Simulation summary

compound & space group & functional & result \\
\hline
CoNi₂PtSi₂ & #99 & PET-OMat-S (machine-learned potential) & isotropic shear modulus μ (Hill approximation) 69.45 GPa; E_Hill 186.8 GPa; elastic tensor component C11 250.8 GPa; elastic tensor component C12 177.2 GPa; elastic tensor component C13 148.7 GPa; elastic tensor component C33 371.8 GPa \\
CGe₂Si₃ & #44 & HSE06 & volume 16.9 Å3/atom \\